First-principles data

* gas-phase dissociative ionization e⁻ + AlH3(NHMe2) → AlH2(NHMe2) + H⁺ + 2 e⁻: CCSD(T)//ωB97X-D3(BJ) (remark: not checked against measurements) minimum energy thermochemically required for the reaction at 0 K 17.35 eV
* the gas-phase ion-pair formation e⁻ + GeHMe2 → GeMe2⁺ + H⁻ + e⁻: CCSD(T)//ωB97X-D3(BJ) (remark: not checked against measurements) minimum energy thermochemically required for the reaction at 0 K 9.53 eV